At the ωB97M-V//ωB97X-D3(BJ) level, gaseous Cr(CO)5(PH3) (name: pentacarbonyl(phosphine)chromium) (remark: not checked against measurements) shows an EA_ad (anion is a loosely bound fragment complex) of 0.62 eV and a negative-ion vertical detachment energy (ion made up of loosely held fragments) of 2.14 eV.
At the optB88-vdW//rev-vdW-DF2 level, Cu(iPr-amd) adsorbed on Al-terminated θ-CuAl2(001) precovered with 2.7 CH3CH(CH2)CH3 per nm² (1.83 nm² cell, iPr-amd: N,N'-diisopropylacetamidinate) (remark: the same calculation in rev-vdW-DF2 missed its lab check on clean surfaces; the surface itself rearranges; the layer rearranges into a lower form than its reference; the search may have missed a lower arrangement of the layer) shows an adsorption energy, with more negative values meaning stronger binding of -4.77 eV and a change in adsorbate binding energy from the clean surface (positive = weakened, negative = strengthened) of -0.34 eV.